ZnSe, complex formed by In replacing Zn and a Zn monovacancy (In_Zn–V_Zn), charge state -1
functional: r²SCAN
remark: such values missed their lab check, which had only other elements
Se 3d XPS binding energy shift from the pristine host (initial-state approximation, one atom 4.4 Å away from the defect center): 0.12 eV
initial-state Zn 2p core-level binding-energy shift relative to the perfect crystal, averaged over 4 atoms 5.2 Å from the defect center: -0.55 eV
Zn 2p XPS binding energy shift from the pristine host (initial-state approximation, one atom 5.9 Å away from the defect center): -0.56 eV